First-principles data

We ran GGA-PBEsol on TiZrHf₂O₈ in P1 (remark: doubtful: it includes the strain energy of another functional's geometry) and found that its ΔH_mix relative to HfZrO₄ (Pc) and HfTiO₄ (Pc) is 12.72 meV/atom.